Compound	Space group	System	Theory	Computed energy band gap [eV]
trigonal Ga2NAs(11-20)	P3m1	slab thickness = 9.0 Å	LDA	0.20
tetragonal lithium scandium oxide (LiScO2)	P4_12_12	(001)-oriented surface, slab thickness = 6.6 Å	HSE06	4.51